[PBEsol+SOC] UAgP2 (I4/mmm) (remark: doubtful): density of states N(E) averaged over approximately EF ± 0.2 eV = 1.526 states/eV per atom, largest single-site spin moment (m_max) = 0.679 Bohr magnetons, maximum absolute site-resolved orbital moment m_orb = 0.861 Bohr magnetons
[HSE] Ti3FeS6 (R-3) (remark: doubtful: it includes the strain energy of another functional's geometry): heat of formation = -1.2 eV per atom
[GGA-PBEsol] Sn2GeSe3 (C2/c): relative energy E_rel (reference: Immm ordering) = 0.229 meV/atom
[r²SCAN+SOC] Ca2MgCu4Ga3 (P-4m2): density of states N(E) averaged over approximately EF ± 0.2 eV = 0.432 states/eV per atom